Computed values

parallel-stacked bilayer H-MoTe₂ (AbA BcB), ε_biaxial = +4%, registry given bottom first, anions in caps; r²SCAN+rVV10 (remark: not checked against measurements); electron transfer from the lower layer to the upper: 2.26 ×10¹² cm⁻²